First-principles data

With LAK on r²SCAN geometries, we obtain for an O atom (bonded to 1 In and 2 Ga; 2.60 Å from the defect) at an O vacancy with one H 4.3 Å away (charge -1; as H on metal; the missing O was bonded to 2 In and 1 Ga; the metals nearest to the vacant site are In at 1.8 Å, In at 2.0 Å, In at 2.2 Å, In at 2.3 Å and In at 3.8 Å) in In-Ga-O in the amorphous phase (In:Ga at. ratio 2:1) (remark: such values missed their lab check; a learned potential made the glass; it may ionize in a larger cell; metals trap two of the electrons, and in HSE06 such forms are almost never as stable as charge +1) an electric quadrupole coupling constant C_Q of the O-17 nucleus of 5.19 MHz.
With LAK on r²SCAN geometries, we obtain for an O atom (bonded to 3 In; 3.13 Å from the defect) at an O vacancy with one H 3.3 Å away (charge -1; as H on metal; the missing O was bonded to 2 Ga and 1 Zn; the metals nearest to the vacant site are Ga at 1.6 Å, In at 2.0 Å, Ga at 2.2 Å, Zn at 3.3 Å and In at 3.7 Å) in amorphous In-Ga-Zn oxide (In:Ga:Zn = 10:1:1) (remark: such values missed their lab check; a learned potential made the glass; it may ionize in a larger cell; metals trap two of the electrons, and in HSE06 such forms are almost never as stable as charge +1; includes a lasting rearrangement of the glass) an electric quadrupole coupling constant C_Q of the O-17 nucleus of 4.79 MHz.
With LAK on r²SCAN geometries, we obtain for an O atom (bonded to 3 In; 3.60 Å from the defect) at an O vacancy holding two H (charge +2; as one H on metal and a hydroxyl; the missing O was bonded to 1 Ga and 3 Zn; nearest metals Zn at 1.9 Å, Zn at 2.0 Å, Zn at 2.3 Å, Ga at 3.1 Å and Zn at 3.4 Å) in amorphous In-Ga-Zn oxide (In:Ga:Zn = 2:1:3) (remark: such values missed their lab check; a learned potential made the glass) an electric quadrupole coupling constant C_Q of the O-17 nucleus of 4.39 MHz.
With HSE06 on r²SCAN geometries, we obtain for an O atom (bonded to 2 In, 1 Ga and 1 Zn; 3.95 Å from the defect) at an O vacancy holding one H (charge -1; as H on metal; the missing O was bonded to 2 In and 1 Ga; nearest metals In at 1.9 Å, In at 2.1 Å, Ga at 2.4 Å, Ga at 3.3 Å and Ga at 3.4 Å) in amorphous mixed oxide of indium, gallium and zinc in the atomic proportions 3:2:1 (remark: such values missed their lab check; a learned potential made the glass; it may ionize in a larger cell; metals trap two of the electrons, and in HSE06 such forms are almost never as stable as charge +1) an electric quadrupole coupling constant C_Q of the O-17 nucleus of -2.86 MHz.
Calculations on an O atom (bonded to 3 Ga; 3.73 Å from the defect) at interstitial H (charge -1; as a hydroxyl; nearest metals Zn at 2.2 Å, Ga at 2.6 Å, Ga at 2.7 Å, Ga at 2.8 Å and Ga at 2.9 Å) in amorphous Ga-Zn oxide (Ga:Zn = 5:1) with HSE06 on r²SCAN geometries (remark: such values missed their lab check; a learned potential made the glass; metals trap two of the electrons; includes a lasting rearrangement of the glass) yield an electric quadrupole coupling constant C_Q of the O-17 nucleus of 6.29 MHz.
Calculations on an O atom (bonded to 2 Ga and 1 Zn; 3.08 Å from the defect) at an O vacancy holding one H (charge +1; as H on metal; the missing O was bonded to 2 Ga and 2 Zn; nearest metals Zn at 1.9 Å, Ga at 1.9 Å, Zn at 2.4 Å, Ga at 2.4 Å and Zn at 3.4 Å) in amorphous Ga-Zn oxide (Ga:Zn = 2:1) with DFT (r2SCAN) (remark: such values missed their lab check; a learned potential made the glass) yield an electric quadrupole coupling constant C_Q of the O-17 nucleus of 5.16 MHz and a quadrupolar asymmetry parameter η_Q of 0.82.
Calculations on an O atom (bonded to 1 In and 2 Ga; 2.79 Å from the defect) at an O vacancy holding one H (charge +1; as H on metal; the missing O was bonded to 3 Ga; nearest metals Ga at 1.9 Å, Ga at 1.9 Å, Ga at 2.6 Å, In at 3.2 Å and Ga at 3.3 Å) in amorphous In-Ga oxide (In:Ga = 1:2) with LAK on r²SCAN geometries (remark: such values missed their lab check; a learned potential made the glass) yield an electric quadrupole coupling constant C_Q of the O-17 nucleus of 5.14 MHz.
With DFT (r2SCAN), we obtain for an O atom (neighbours In at 2.14 Å (which has 5 O), In at 2.19 Å (5 O), In at 2.31 Å (4 O), In at 2.54 Å (6 O); 2.1 Å from the defect) at an O vacancy (charge 0; the missing O was bonded to 3 In; nearest metals In at 1.9 Å, In at 2.0 Å, In at 2.5 Å, Zn at 3.0 Å and Zn at 3.1 Å) in In-Zn-O in the amorphous phase (In:Zn at. ratio 2:1) (remark: such values missed their lab check; a learned potential made the glass) an electric quadrupole coupling constant C_Q of the O-17 nucleus of 2.97 MHz and a quadrupolar asymmetry parameter η_Q of 0.34.
With LAK on r²SCAN geometries, we obtain for an O atom (bonded to 1 Ga and 2 Zn; to 1 Ga and 3 Zn without the defect; 3.06 Å from the defect) at an O vacancy with one H 2.8 Å away (charge -1; as H on metal; the missing O was bonded to 1 Ga and 2 Zn; the metals nearest to the vacant site are Zn at 1.5 Å, Ga at 1.6 Å, Zn at 1.9 Å, Zn at 3.2 Å and Zn at 3.5 Å) in Ga-Zn-O in the amorphous phase (Ga:Zn at. ratio 1:5) (remark: such values missed their lab check; a learned potential made the glass; metals trap two of the electrons, and in HSE06 such forms are almost never as stable as charge +1) an electric quadrupole coupling constant C_Q of the O-17 nucleus of 4.82 MHz.
With HSE06 on r²SCAN geometries, we obtain for an O atom (bonded to 3 Ga; 2.70 Å from the defect) at an O vacancy (charge 0; the missing O was bonded to 3 Ga; nearest metals Ga at 1.6 Å, Ga at 1.7 Å, Ga at 1.8 Å, Ga at 3.2 Å and Ga at 3.4 Å) in non-crystalline Ga₂O₃ (remark: such values missed their lab check; a learned potential made the glass) an electric quadrupole coupling constant C_Q of the O-17 nucleus of 6.23 MHz.
With HSE06 on r²SCAN geometries, we obtain for an O atom (neighbours Ga at 1.82 Å (which has 4 O), Ga at 1.86 Å (4 O), Zn at 1.91 Å (3 O); 3.62 Å from the defect) at an O vacancy (charge 0; the missing O was bonded to 2 Ga and 1 Zn; nearest metals Ga at 0.9 Å, Ga at 2.0 Å, Zn at 2.2 Å, Zn at 2.9 Å and Ga at 3.2 Å) in amorphous mixed oxide of indium, gallium and zinc in the atomic proportions 2:3:1 (remark: such values missed their lab check; a learned potential made the glass; includes a lasting rearrangement of the glass) an electric quadrupole coupling constant C_Q of the O-17 nucleus of 5.55 MHz and a quadrupolar asymmetry parameter η_Q of 0.57.
Calculations on an O atom (bonded to 1 In and 2 Ga; 3.79 Å from the defect) at interstitial H (charge -1; as H on metal; nearest metals In at 1.8 Å, In at 2.2 Å, In at 2.5 Å, Ga at 3.0 Å and Ga at 3.2 Å) in In-Ga-O in the amorphous phase (In:Ga at. ratio 1:1) with LAK on r²SCAN geometries (remark: such values missed their lab check; a learned potential made the glass; usually not the lowest form at this charge) yield an electric quadrupole coupling constant C_Q of the O-17 nucleus of 5.21 MHz.
Calculations on an O atom (bonded to 1 Ga and 2 Zn; 2.96 Å from the defect) at an O vacancy (charge +2; the missing O was bonded to 4 Zn; nearest metals Zn at 1.9 Å, Zn at 2.0 Å, Zn at 2.2 Å, Zn at 2.5 Å and Zn at 3.4 Å) in amorphous mixed oxide of indium, gallium and zinc in the atomic proportions 1:1:4 with LAK on r²SCAN geometries (remark: such values missed their lab check; a learned potential made the glass; includes a lasting rearrangement of the glass) yield an electric quadrupole coupling constant C_Q of the O-17 nucleus of 4.45 MHz.
With DFT (r2SCAN), we obtain for an O atom (bonded to 3 Ga; 3.02 Å from the defect) at an O vacancy (charge +2; the missing O was bonded to 1 In, 1 Ga and 2 Zn; nearest metals Ga at 1.9 Å, Zn at 2.3 Å, Zn at 2.3 Å, In at 2.8 Å and Zn at 3.4 Å) in amorphous mixed oxide of indium, gallium and zinc in the atomic proportions 1:3:2 (remark: such values missed their lab check; a learned potential made the glass) an electric quadrupole coupling constant C_Q of the O-17 nucleus of 6.20 MHz and a quadrupolar asymmetry parameter η_Q of 0.34.
With HSE06 on r²SCAN geometries, we obtain for an O atom (bonded to 3 In and 1 Zn; 2.74 Å from the defect) at an O vacancy (charge 0; the missing O was bonded to 2 In, 1 Ga and 1 Zn; nearest metals Ga at 1.4 Å, In at 2.0 Å, In at 2.2 Å, Zn at 2.6 Å and Ga at 3.2 Å) in amorphous mixed oxide of indium, gallium and zinc in the atomic proportions 3:1:1 (remark: such values missed their lab check; a learned potential made the glass; it may ionize in a larger cell) an electric quadrupole coupling constant C_Q of the O-17 nucleus of 3.19 MHz.
With HSE06 on r²SCAN geometries, we obtain for an O atom (bonded to 1 In, 1 Ga and 1 Zn; 3.31 Å from the defect) at an O vacancy holding one H (charge +1; as H on metal; the missing O was bonded to 1 In, 1 Ga and 1 Zn; nearest metals Ga at 1.9 Å, In at 2.2 Å, Zn at 2.2 Å, Ga at 3.4 Å and Ga at 3.6 Å) in amorphous mixed oxide of indium, gallium and zinc in the atomic proportions 1:4:1 (remark: such values missed their lab check; a learned potential made the glass) an electric quadrupole coupling constant C_Q of the O-17 nucleus of 6.31 MHz.
Calculations on an O atom (neighbours Zn at 1.86 Å (which has 3 O), In at 2.07 Å (4 O), In at 2.11 Å (5 O); 2.5 Å from the defect) at an O vacancy holding one H (charge +1; as H on metal; the missing O was bonded to 3 In and 1 Ga; nearest metals Ga at 1.7 Å, In at 2.4 Å, In at 2.4 Å, In at 2.8 Å and Zn at 3.5 Å) in amorphous In-Ga-Zn oxide (In:Ga:Zn = 5:1:6) with HSE06 on r²SCAN geometries (remark: such values missed their lab check; a learned potential made the glass) yield an electric quadrupole coupling constant C_Q of the O-17 nucleus of 4.51 MHz and a quadrupolar asymmetry parameter η_Q of 0.15.
With DFT (r2SCAN), we obtain for an O atom (bonded to 1 In and 2 Ga; 3.24 Å from the defect) at an O vacancy holding one H (charge -1; as H on metal; the missing O was bonded to 2 In, 1 Ga and 1 Zn; nearest metals In at 1.7 Å, Ga at 1.8 Å, Zn at 2.3 Å, In at 2.5 Å and Zn at 3.8 Å) in amorphous mixed oxide of indium, gallium and zinc in the atomic proportions 4:1:1 (remark: such values missed their lab check; a learned potential made the glass; metals trap two of the electrons, and in HSE06 such forms are almost never as stable as charge +1) an electric quadrupole coupling constant C_Q of the O-17 nucleus of 5.59 MHz and a quadrupolar asymmetry parameter η_Q of 0.49.
With LAK on r²SCAN geometries, we obtain for an O atom (bonded to 4 In; 3.43 Å from the defect) at an O vacancy holding one H (charge -1; as H on metal; the missing O was bonded to 3 In; nearest metals In at 1.7 Å, In at 1.9 Å, In at 2.3 Å, Zn at 3.0 Å and In at 3.8 Å) in In-Zn-O in the amorphous phase (In:Zn at. ratio 5:1) (remark: such values missed their lab check; a learned potential made the glass; it may ionize in a larger cell; metals trap two of the electrons, and in HSE06 such forms are almost never as stable as charge +1) an electric quadrupole coupling constant C_Q of the O-17 nucleus of 1.61 MHz.
With DFT (r2SCAN), we obtain for an O atom (bonded to 1 Ga and 3 Zn; 3.00 Å from the defect) at interstitial H (charge -1; as a hydroxyl; nearest metals Zn at 2.4 Å, Zn at 2.4 Å, Ga at 2.5 Å, Zn at 2.9 Å and Zn at 3.1 Å) in Ga-Zn-O in the amorphous phase (Ga:Zn at. ratio 1:2) (remark: such values missed their lab check; a learned potential made the glass; metals trap two of the electrons, and in HSE06 such forms are almost never as stable as charge +1; includes a lasting rearrangement of the glass) an electric quadrupole coupling constant C_Q of the O-17 nucleus of 3.34 MHz and a quadrupolar asymmetry parameter η_Q of 0.78.
Calculations on an O atom (bonded to 1 Ga and 3 Zn; 3.40 Å from the defect) at an O vacancy holding one H (charge -1; as H on metal; the missing O was bonded to 2 In and 2 Zn; nearest metals In at 2.0 Å, Zn at 2.0 Å, In at 2.1 Å, Zn at 2.3 Å and Ga at 3.4 Å) in amorphous In-Ga-Zn oxide (In:Ga:Zn = 2:1:2) with HSE06 on r²SCAN geometries (remark: such values missed their lab check; a learned potential made the glass; it may ionize in a larger cell; metals trap two of the electrons, and in HSE06 such forms are almost never as stable as charge +1) yield an electric quadrupole coupling constant C_Q of the O-17 nucleus of -1.58 MHz.
Calculations on an O atom (bonded to 1 In and 2 Ga; 3.88 Å from the defect) at interstitial H (charge -1; as H on metal; nearest metals In at 1.8 Å, Ga at 2.5 Å, Ga at 2.7 Å, Ga at 2.9 Å and Ga at 3.0 Å) in In-Ga-O in the amorphous phase (In:Ga at. ratio 1:5) with LAK on r²SCAN geometries (remark: such values missed their lab check; a learned potential made the glass; usually not the lowest form at this charge) yield an electric quadrupole coupling constant C_Q of the O-17 nucleus of 5.09 MHz.
Calculations on an O atom (bonded to 4 In; 3.90 Å from the defect) at an O vacancy (charge 0; the missing O was bonded to 4 In; nearest metals In at 1.5 Å, In at 2.2 Å, In at 2.2 Å, In at 2.5 Å and In at 3.7 Å) in In-Ga-O in the amorphous phase (In:Ga at. ratio 3:1) with DFT (r2SCAN) (remark: such values missed their lab check; a learned potential made the glass) yield an electric quadrupole coupling constant C_Q of the O-17 nucleus of 1.87 MHz and a quadrupolar asymmetry parameter η_Q of 0.85.
With HSE06 on r²SCAN geometries, we obtain for an O atom (bonded to 2 Ga and 2 Zn at 1.86 to 2.21 Å) in Ga-Zn-O in the amorphous phase (Ga:Zn at. ratio 1:1) (pristine, quenched model 5) (remark: such values missed their lab check; a learned potential made the glass) an electric quadrupole coupling constant C_Q of the O-17 nucleus of 2.79 MHz.
Calculations on an O atom (bonded to 3 In and 1 Zn; 3.45 Å from the defect) at interstitial H (charge -1; as a hydroxyl; nearest metals Ga at 2.3 Å, Zn at 2.4 Å, In at 2.7 Å, Zn at 2.8 Å and In at 2.9 Å) in amorphous mixed oxide of indium, gallium and zinc in the atomic proportions 5:1:3 with LAK on r²SCAN geometries (remark: such values missed their lab check; a learned potential made the glass; it may ionize in a larger cell; metals trap two of the electrons, and in HSE06 such forms are almost never as stable as charge +1; includes a lasting rearrangement of the glass; the sign means little, as η is near 1) yield an electric quadrupole coupling constant C_Q of the O-17 nucleus of -2.29 MHz.